Formula	Space group	Case	Theory	Remark	Result
4H-SiC	P63mc	N on C's site, 4H polytype, hexagonal (h) C site, charge +1, no free-carrier scattering, 1e20 defects/cm³	PBEsol (partly with r²SCAN force constants) + T-matrix and Boltzmann transport	the same calculation in r2SCAN missed its lab check on dopants that give free carriers; the defect's scattering is probably a little low	average inverse relaxation time for phonon-defect scattering at 2 THz 0.0030 ns⁻¹; average inverse relaxation time for phonon-defect scattering at 3 THz 0.016 ns⁻¹; average inverse relaxation time for phonon-defect scattering at 4 THz 0.056 ns⁻¹; average inverse relaxation time for phonon-defect scattering at 6 THz 0.35 ns⁻¹; average inverse relaxation time for phonon-defect scattering at 8 THz 1.9 ns⁻¹; average inverse relaxation time for phonon-defect scattering at 12 THz 7.6 ns⁻¹
amorphous Al2O3 surface with an OH density of 7.2 nm⁻²	-	MoO2Cl2 adsorbed on a full inhibitor layer of butyltrihydroxysilane (bound by Si(nBu)(OH)3 + OH* → SiC4H11O3* + H2O; 3.6 per nm²), 1.11 nm² supercell	ωB97M-V//r²SCAN+rVV10	not checked against measurements; includes a rearrangement of the surface; one patch of a glass that a learned potential made; the slab has a lower form	energy of molecular adsorption, with negative values meaning bound -0.94 eV
Ru	P6_3/mmc	suspended (10-10)-oriented film, 0.47 nm in thickness,, 4-atomic-layer slab, Ru-terminated on both sides with an unrelaxed first interlayer spacing of 0.78 Å	RPBE on rescaled r²SCAN geometries	-	N(EF) 1.51 states/(eV atom)
gas-phase negative ion formation via e⁻ + SiO(OH) → Si(OH) + O⁻	-	-	PBE0-D3(BJ)//ωB97X-D3(BJ)	not checked against measurements	minimum energy thermochemically required for the reaction at 0 K 4.22 eV
clean Si(001)-2×1	-	reaction Si3H8(g) → SiH(SiH3)2* + H* (dissociative adsorption) at neighbouring atoms of two dimers in one row (bare Ge and bare Ge), 2.36 nm² cell	RPBE//r²SCAN+rVV10	not checked against measurements; a state with two lone dangling bonds may have a lower, spin-polarized form	E(product) − E(separated reactants) -0.59 eV
Au-Al compound AuAl2	Fm-3m	V_{Al}	RPBE + defect scattering theory	not checked against measurements; spin-orbit coupling would change it	Δρ0/c in the dilute limit 9.50 μΩ cm per at.%
Sn on the Mo site at the (112)[1-10] symmetric tilt grain boundary in C11b MoSi2	-	solute coverage of one atom per 0.82 nm²	r2SCAN meta-GGA	not checked against measurements	Rice-Wang strengthening energy per solute atom (positive = strengthening, negative = embrittling), solute in its most stable site on either fracture surface -3.45 eV; areal change in separation energy caused by the solute, for the most favorable site on either fracture surface -0.68 J/m²; E_seg^FS (substitutional in bulk MoSi2 → lowest-energy site on either fracture surface, negative = bound) -6.39 eV
aqueous cleavage of the Si-O bond of Si(CH3)-O at a corner of the cage Si4O6, whose other corners bear H (a cluster model of a low-k organosilicate) by HF2⁻	-	plus 3 explicit H2O, etchant conc. 1 M, proceeding associatively	ωB97M-V/SMD//B3LYP-D4	this method missed its lab check	gas-phase electronic contribution to the activation free energy at 25 °C -78.8 kJ/mol; continuum solvation contribution to the Gibbs energy of activation at 25 °C 60.0 kJ/mol; ΔZPE term of the free-energy barrier ΔG‡ at 25 °C 9.1 kJ/mol; thermal enthalpy contribution to the Gibbs free energy of activation at 25 °C 1.3 kJ/mol; −TΔS contribution to ΔG‡ at 25 °C 53.5 kJ/mol
a-InGaZnO (In:Ga:Zn = 3:1:2)	-	In atom (neighbours O at 2.13, 2.13, 2.17, 2.21 and 2.23 Å; H at 1.87 Å; nearest metal Ga at 3.12 Å; 1.87 Å from the defect) at interstitial H (charge 0; as H on metal; nearest metals Zn at 1.7 Å, In at 1.9 Å, In at 2.8 Å, Zn at 2.9 Å and Zn at 3.0 Å)	r2SCAN meta-GGA	a learned potential made the glass; the structure isn't a minimum in HSE06; this form is never the stable one in HSE06	spin-up minus spin-down s-electron count in the atomic PAW sphere -0.001 electrons; spin-up minus spin-down p occupancy of the atom's PAW sphere 0.009 electrons; local d spin magnetization in the PAW sphere 0.017 electrons
lone Ru ad-atom on Ti(0001)	-	-	transition-state theory on r²SCAN+rVV10 with PBEsol's prefactor	this method missed its lab check on barriers	single-path hopping rate in the most favorable direction at 25 °C 7.3e+08 s⁻¹; single-path hopping rate in the most favorable direction at 100 °C 3.7e+09 s⁻¹; single-path hopping rate in the most favorable direction at 250 °C 2.4e+10 s⁻¹; single-path hopping rate in the most favorable direction at 400 °C 6.6e+10 s⁻¹
otherwise H-covered Si(001)-2×1 with unrebonded SB steps	-	reaction H2O(g) → OH* + H* (dissociative adsorption) at two neighbouring atoms of a step's edge (bare Si and bare Si), 4.73 nm² cell	r²SCAN+rVV10	-	transition-state interatomic distance of the O–Si bond made in the reaction 1.82 Å; transition-state interatomic distance of the H–Si bond made in the reaction 1.99 Å; d(O–H) at the TS (bond cleaved) 1.18 Å; lower bound on the size of the imaginary frequency along the reaction coordinate at the TS 929 cm^-1
I transfer from adsorbed SiClI2 to the Si/Ti-terminated C54-TiSi2(131) surface (unit cell with a < b < c) to give SiClI* and I*	-	-	r²SCAN+rVV10//rev-vdW-DF2	not checked against measurements	ΔE of reaction with adsorbates at infinite separation -1.33 eV
Cu2O(100) with 5.6 bridging OH/nm² (model of native copper oxide)	-	ethanol adsorbed, 1.43 nm² supercell, gas pressure 10 Pa	transition-state theory on HSE06-D3(BJ)//r²SCAN+rVV10	not checked against measurements	base-10 logarithm of the equilibrium fractional coverage of the intact adsorbate at 250 °C, without reactions -5.9
AlN(10-10), with one NH2 on each top Al and one H on each top N	-	reaction N-AlMe(OiPr)* + NH3 + NH3 → N-Al(NH2)(OiPr)* + CH4 + NH3 (co-reactant's ligand exchange; following N-H* + AlMe2(OiPr) → N-AlMe(OiPr)* + CH4; the grafted Al is bonded to one N and one NH2 of the surface), 0.93 nm² cell	HSE06-D3(BJ)//r²SCAN+rVV10	not checked against measurements	co-adsorption energy of both molecules before reaction, negative if bound -0.91 eV; reaction energy ΔE, separated reactants → separated products -0.15 eV; reaction energy from separated reactants to separated products, best site found -1.05 eV; reaction energy excluding product desorption (separated reactants to adsorbed products) -0.86 eV; energy change on desorption of both gaseous reaction products 0.71 eV
acac-release step SiH2OC(CH3)(CHC(CH3)(O))* ⟶ acac* + SiH2* at the Co(0001) surface	-	acac: acetylacetonate	r²SCAN+rVV10//rev-vdW-DF2	the same calculation in rev-vdW-DF2 missed its lab check; the saddle has no imaginary mode on a rigid slab; the barrier may be far too high, as the path may not begin at the reactant's lowest pose	forward barrier Ea,fwd, referenced to the adsorbed reactant 0.88 eV
aqueous cleavage of the Ge-O bond of GeF3-OSiH3 (a cluster model of SiGe's oxide) by H2O2 (keeping its O-O bond)	-	plus 3 explicit H2O, etchant conc. 1 M, proceeding associatively	PBE0-D3(BJ)/SMD//B3LYP-D4	this method missed its lab check	relative Gibbs energy of the pre-reactive complex (25 °C, separated reactants as zero) 33.7 kJ/mol; free energy of intermediate 1 (adduct) at 25 °C with respect to the separated reactants -9.7 kJ/mol; ΔG‡(TS2) with respect to the separated reactants for Ge–O bond formation at 25 °C 3.8 kJ/mol; relative Gibbs energy of the adduct INT2 (25 °C, separated reactants as zero) -12.2 kJ/mol; free energy of adduct intermediate IM3 with respect to the isolated reactants at 25 °C -14.6 kJ/mol; ΔG‡ of TS4 (Ge–O bond scission) measured from the separated reactants at 25 °C 12.9 kJ/mol
gaseous SnClI⁻	-	doublet, anion of: chloroiodotin	ωB97X-D3(BJ)	-	harmonic vibrational frequency of mode 1 of 3 (ascending order) 76 cm^-1; harmonic vibrational frequency of mode 2 of 3 (ascending order) 169 cm^-1; harmonic vibrational frequency of mode 3 of 3 (ascending order) 282 cm^-1
monolayer CuInP2S6 in the CuInP2S6-type structure	-	relaxed from a polar start, dipole pointing up	DFT (PBEsol)	not checked against measurements; another form is lower than the polar one	a 6.048 Å; separation of the two outermost atomic planes 3.36 Å; vertical 2D polarization (up is positive) 3.680 pC/m; vacuum-to-vacuum electrostatic potential step (top minus bottom) 0.416 V
outward diffusion of O at the Si-terminated IrSi(011) surface	-	axes b < a < c, 1.3 O atoms/nm², from its most stable site up to 2.15 Å deep to that on the surface	rev-vdW-DF2 + harmonic transition-state theory	not checked against measurements	rate constant at 200 °C expressed as log₁₀(k/s⁻¹) 4.6; rate constant at 300 °C expressed as log₁₀(k/s⁻¹) 6.1; rate constant at 400 °C expressed as log₁₀(k/s⁻¹) 7.1
gaseous OsO	-	-	ωB97M-V//PBE0-D3(BJ)	spin-orbit coupling is treated only roughly; a ground state's spin is unsure	energy of the broken-symmetry singlet relative to the quintet 9.4 kJ/mol; triplet energy relative to the quintet 10.1 kJ/mol
substitutional P on the Sc sublattice at the L12 Al3Sc Σ11[1-10](113) STGB	-	site of lowest segregation energy, one solute atom per 1.11 nm²	r2SCAN meta-GGA	-	closest P-Al separation at the solute atom 2.37 Å; closest P-Sc separation at the solute atom 2.69 Å; Bader charge of solute P -2.43 e; Voronoi atomic volume of segregated P 16.8 Å3
a-Si3N4	-	reaction Si-N + HCl → Si-Cl + H-N of one molecule with one Si-N bond, one bond chosen for a low-lying TS, d(Si–N) = 1.74 Å, ∠Si–N–Si = 91° and 124° from this bond, 4 N on the attacked Si, 3 Si on the leaving N	r²SCAN+rVV10	this method missed its lab check on reaction energies; a learned potential made the glass; the molecule falls apart with no barrier; the attacked bond doesn't fully break	reaction energy relative to the gas-phase molecule and the pristine glass (negative = exothermic) 1.59 eV
a-InGaZnO (In:Ga:Zn = 1:3:6)	-	O atom (bonded to 1 Ga and 2 Zn; 3.56 Å from the defect) at interstitial H (charge -1; as a hydroxyl; nearest metals Ga at 2.4 Å, Zn at 2.5 Å, Zn at 2.6 Å, Zn at 2.7 Å and Ga at 2.9 Å)	r2SCAN meta-GGA	such values missed their lab check; a learned potential made the glass; metals trap two of the electrons, and in HSE06 such forms are almost never as stable as charge +1; includes a lasting rearrangement of the glass; the sign means little, as η is near 1	C_Q(¹⁷O) -4.76 MHz; quadrupole asymmetry parameter η 0.98
amorphous In-Ga oxide (In:Ga = 1:1)	-	In atom (bonded to 5 O; 3.04 Å from the defect) at interstitial H (charge +1; as a hydroxyl; nearest metals In at 2.7 Å, In at 2.7 Å, In at 2.9 Å, Ga at 2.9 Å and In at 3.0 Å)	LAK on r²SCAN geometries	such values missed their lab check, which had only other elements; a learned potential made the glass	¹¹⁵In nuclear quadrupole coupling constant (C_Q) 257 MHz
Cl⁻ formation from gaseous PtOCl by electron-induced ion-pair dissociation, leaving PtO⁺	-	-	ωB97M-V//ωB97X-D3(BJ)	not checked against measurements; a ground state's spin is unsure; spin-contaminated	minimum energy thermochemically required for the reaction at 0 K 9.38 eV
P–O bond cleavage in PO(OH)2-OPO(OH)2 (a cluster model of phosphosilicate glass) by OH⁻ in aqueous solution	-	3 additional explicit water molecules, 1 M etchant, dissociative pathway	ωB97M-V/SMD//B3LYP-D4	this method missed its lab check; no saddle was found, so a constrained structure stands in for it; in ωB97M-V/SMD it lies below a neighboring minimum, so is no barrier from that side	Gibbs energy of the first transition state relative to the separated reactants (P-O breaks and 3 H transfers, 25 °C) -7.4 kJ/mol; ΔG‡(TS2) with respect to the separated reactants for P–O bond formation at 25 °C -6.1 kJ/mol
monoclinic HfO2	P2_1/c	nearest-neighbor H_{i}–N_{i} pair, total spin moment of 1 μB in the +3 charge state and 0 μB in the +2 charge state, with a metastable structure in the +2 charge state	HISS	the pair isn't bound at some charges; the host also self-traps holes; such values missed their lab check	Eem for hole capture at q = +2 (vertical, if radiative) 0.42 eV; vertical optical ionization energy, hole to the valence band, initial charge state +3 4.54 eV
clean NiSi(010) (Pnma setting, b the shortest axis)	-	C atom (in C4H10Al; bonded to 2 H, C and Al, and to Ni of the surface) of reacted AlEt3 (split into C4H10Al (on Ni) and C2H5 (on Si)), 0.89 nm⁻² coverage	RPBE ΔSCF on r²SCAN+rVV10 geometries	not checked against measurements; the thin slab distorts; the surface is metastable, as it has a lower form; other products may be lower	core-level C 1s binding-energy shift (relative to C bonded to 2 H, C and Al in gaseous AlEt3, after adding the adsorbate-free surface's work function) -1.06 eV
the gas-phase ion-pair formation e⁻ + tBu-amd → CH3CNC(CH3)3⁺ + NtBu⁻ + e⁻	-	parent molecule: the neutral radical of the N,N'-di-tert-butylacetamidinato ligand	r²SCAN-D4//ωB97X-D3(BJ)	not checked against measurements	minimum energy thermochemically required for the reaction at 0 K 8.15 eV
silanol-terminated SiO2 (α-cristobalite, (101) face) with 4.9 single ≡Si–OH sites per nm²	-	P atom (bonded to 5 F, and to O of the surface) of intact adsorbed PF5, 0.61 nm⁻² coverage	HSE06 ΔSCF on r²SCAN+rVV10 geometries	not checked against measurements; at best metastable, as a reacted form is lower	P 2p3/2 core-level shift with respect to P bound to 5 F atoms in gaseous PF5 -1.87 eV
amorphous indium zinc oxide with an atomic In:Zn ratio of 1:3	-	O atom (bonded to 1 In and 3 Zn; 3.75 Å from the defect) at interstitial H (charge +1; as a hydroxyl; nearest metals Zn at 2.3 Å, In at 2.7 Å, Zn at 2.7 Å, Zn at 2.8 Å and In at 2.8 Å)	HSE06 on r²SCAN geometries	such values missed their lab check; a learned potential made the glass	C_Q(¹⁷O) 2.07 MHz
hexagonal wurtzite GaN	-	(0001) film with εxx = εyy = -2% in the film plane, single domain	DFT-LDA	not checked against measurements	effective thin-film piezoelectric coefficient d33,f (substrate-clamped, along the surface normal) 1.35 pm/V